Calculated properties

According to DFT (r2SCAN), Sn at the Σ3 (112)[1-10] symmetric tilt grain boundary in bcc Mo (substituting on the most compressed Mo site, one solute atom per 0.73 nm²) (remark: this method missed its lab check) has a segregation energy from a substitutional site in bulk Mo (negative if bound) of 0.00 eV.